First-principles data

* rhombohedral SrSiO3 [R-3, rhombohedral]: DFT-HSE06 computed Eg (direct) 7.275 eV
* hexagonal CsPbCO3F [P-6m2, hexagonal]: vdW-DF-cx (remark: doubtful: it includes the strain energy of another functional's geometry) heat of formation -1.9 eV per atom
* cubic intermetallic LiVCoAl [F-43m, cubic]: vdW-DF-cx Voigt–Reuss–Hill shear modulus 93.20 GPa, VRH Young's modulus 230.1 GPa, C11 246.0 GPa, C12 93.68 GPa, C44 106.7 GPa
* rhombohedral Sn2SeS3 [R-3m, rhombohedral]: DFT-r2SCAN a 7.525 Å, cell parameter along the c axis 18.03 Å, density 4.649 g/cm³, average nearest-neighbor distance ⟨dNN⟩ 2.604 Å, minimum first-shell coordination distance d_min of Sn 2.584 Å, d_max from Sn to its first coordination shell 2.699 Å
* Ga7Sb5As2 [R3m]: DFT-PBEsol computed energy gap 0.0 eV
* trigonal SrGa2H2 (strontium gallium hydride) [P-3m1, trigonal]: r2SCAN-L computed energy gap 0.0 eV
* chalcopyrite ZnSiSb2, +1% biaxial strain in the (100) plane, other dimensions held: DFT-HSE06 average nearest-neighbor distance ⟨dNN⟩ 2.620 Å, minimum first-shell coordination distance d_min of Zn 2.663 Å, d_max from Zn to its first coordination shell 2.665 Å
* tetradymite-type Bi2Se2Te, +3.6% shear strain between [1-100] and [11-20]: optB86b-vdW frequency of the lowest Γ-point optical mode (negative values denote imaginary frequencies) 41.61 1/cm